Calculated properties

According to PBEsol, the trigonal Ge7C(11-20) surface [P3m1, trigonal] (5.7 Å thick) has a work function of 4.6 eV.

According to revPBE, the (0001) surface of Cu2ZrP2 [P-3m1] (6.1 Å film) (remark: doubtful) has a work function of 4.3 eV.

At the rSCAN level, the cubic Ba3Sr(110) surface [Fm-3m, cubic] (3.4 Å thick) shows a work function of 2.5 eV.

According to LDA, the (100) surface of marcasite-type FeSe2 [Pnnm] (7.0 Å film) (remark: doubtful) has a work function of 5.2 eV.

Experimentally, VO2 (P21/c) has a work function of 4.81 eV. According to PBEsol, the tetragonal rutile VO2(001) surface (5.6 Å thick) has a work function of 4.8 eV.

At the PBEsol level, the (010) surface of Zr2GaBi [Amm2] (5.9 Å film) shows a work function of 3.9 eV.

According to SCAN, the orthorhombic AuCuSn2(001) surface [Pnnm, orthorhombic] (6.5 Å thick) has a work function of 4.6 eV.

At the AM05 level, a (001)-oriented slab of TaW2 (parent-cubic {110} orientation, thickness of about 14 Å, with replacement of the outermost tungsten by molybdenum) shows a work function of 4.2 eV.

According to PBEsol, the orthorhombic MoFeP(010) surface [Pnma, orthorhombic] (3.6 Å thick) (remark: doubtful) has a work function of 4.8 eV.

According to PBE, the L10 CoPt(110) surface [P4/mmm, tetragonal] (7.5 Å thick) has a work function of 4.9 eV.

According to revPBE, the rhombohedral B2NP(11-20) surface [R3m, rhombohedral] (10.2 Å thick) (remark: doubtful) has a work function of 4.7 eV.

According to PBEsol, the (0001) surface of RuIr [P-3m1] (8.6 Å film) has a work function of 5.5 eV.

In experiments on GaP (F-43m), the work function is 4.8 eV. At the LDA level, the rhombohedral GaP(0001) surface [R-3m, rhombohedral] (12.9 Å thick) shows a work function of 4.5 eV.

According to LDA, the orthorhombic Ti2HgSn(110) surface [Pmmm, orthorhombic] (9.7 Å thick) has a work function of 4.5 eV.

At the MS2 level, the tetragonal CaBGeP(100) surface [P4/nmm, tetragonal] (10.0 Å thick) shows a work function of 3.7 eV.

At the PBEsol level, the rhombohedral Li4Cu2AgAl(11-20) surface [R-3m, rhombohedral] (10.6 Å thick) shows a work function of 3.4 eV.

At the PBE level, the trigonal AuCdSn2(10-10) surface [P-3m1, trigonal] (3.9 Å thick) shows a work function of 4.2 eV.

According to PBEsol, the (110) surface of HfTiN2 [P4/mmm] (6.6 Å film) has a work function of 2.5 eV.

At the r²SCAN level, a (100)-oriented slab of Cu2Sb (with a thickness of about 8 Å) shows a work function of 4.7 eV.

At the PBE level, a 2D form of monoclinic CoC2N2S2 [C2/m, monoclinic] (1L nanosheet) shows a work function of 4.7 eV.

According to PBEsol, the (010) surface of Y2Sc2AlPN4 [Imm2] (9.1 Å film) has a work function of 2.8 eV.

Experimentally, ZrN (Fm-3m) has a work function of 3.9 eV. At the PBEsol level, the rock-salt ZrN(001) surface (9.1 Å thick) shows a work function of 2.2 eV.

According to r²SCAN, a substitutional P impurity at the Se site (next to 3 Ti) in a sheet of TaTi2Se6 (with 8.33% phosphorus) has a work function of 5.2 eV.

At the PBE level, the tetragonal Ta2V(110) surface [I4/mmm, tetragonal] (9.0 Å thick) shows a work function of 4.9 eV.